Simulation summary

When a neutral Ge interstitial in NaInGe (F-43m) (24-atom cell, from the pure elements) is calculated with MACE-MPA-0 (machine-learned potential), the E_f is 1.1 eV.
When a neutral vacancy on the strontium sublattice (VSr) (14-fold site) in SnIn₅Sr₃Ba₂ (P6̄m2) (33-atom simulation cell, with respect to the elemental phases) is calculated with GGA-PBEsol, the E_f is 1.3 eV.
When a neutral vacancy on the iridium sublattice (VIr) in Ga₂In₂IrSr (Pmma) (24-atom simulation cell, with respect to the elemental phases) is calculated with r2SCAN meta-GGA, the E_f is 2.1 eV.
We ran r2SCAN meta-GGA on a neutral O vacancy in LuPO4 (I41/a) (24-atom cell, from the pure elements) and found that its E_f is 5.1 eV.
We ran GGA-PBEsol on neutral interstitial boron (Bᵢ) in MoNb₂Ta₅C₈ (C2/m) (32-atom simulation cell, with respect to the elemental phases) and found that its E_f is 2.7 eV.
When a neutral vacancy on the aluminum sublattice (VAl) in AlGa₃Ca (I4mm) (25-atom simulation cell, with respect to the elemental phases) is calculated with PET-MAD-S 1.6 (machine-learned potential), the E_f is 0.5 eV.
We ran GGA-PBEsol on neutral chromium on the magnesium site (CrMg) (next to 1 Cr, 1 Ga and 10 Mg) in GaCrMg₁₄ (P6̄m2) (32-atom simulation cell, with respect to the elemental phases) and found that its E_f is 1.5 eV.
We ran GGA-PBEsol on neutral interstitial helium (Heᵢ) in Fr₂Se₃ (Cc) (30-atom cell, Se-rich growth conditions) and found that its E_f is 0.3 eV.
We ran rVV10 on a neutral Te vacancy (site 1 of 3) in Sb3AsTe3 (C2/m) (42-atom cell, from the pure elements) and found that its E_f is 1.5 eV.
We ran WC on neutral selenium on the tin site (SeSn) (site 2 of 2) in Sn₂Pb₃SeTe₄ (Cm) (30-atom simulation cell, with respect to the elemental phases) (remark: doubtful: it includes the strain energy of another functional's geometry) and found that its E_f is 1.8 eV.
We ran r2SCAN meta-GGA on a neutral vacancy on the magnesium sublattice (VMg) in Al₂Au₄YMg (R3̄m) (32-atom simulation cell, with respect to the elemental phases) and found that its E_f is 0.9 eV.
When a neutral Bi vacancy in Ag2In3Bi (Fmm2) (36-atom cell, from the pure elements) is calculated with DFT-LDA (remark: doubtful: it includes the strain energy of another functional's geometry), the E_f is 0.8 eV.
When a neutral vacancy on the zinc sublattice (VZn) in Zn₂Ag₂SrBa (P3̄m1) (24-atom simulation cell, with respect to the elemental phases) is calculated with TM (remark: doubtful: it includes the strain energy of another functional's geometry), the E_f is 0.5 eV.
We ran PET-OMat-S (machine-learned potential) on a neutral S vacancy (site 5 of 5) in Nb2W2S5Se3 (Cm) (24-atom cell, from the pure elements) (remark: doubtful: it includes the strain energy of another functional's geometry) and found that its E_f is 2.5 eV.
We ran DFT-LDA on neutral molybdenum on the tungsten site (MoW) (site 1 of 2) in MoW₂NbTe₈ (P3m1) (36-atom simulation cell, with respect to the elemental phases) (remark: doubtful: it includes the strain energy of another functional's geometry) and found that its E_f is -0.7 eV.
We ran r2SCAN meta-GGA on a neutral Ga vacancy in GaAlNP (P3m1) (36-atom cell, from the pure elements) and found that its E_f is 3.4 eV.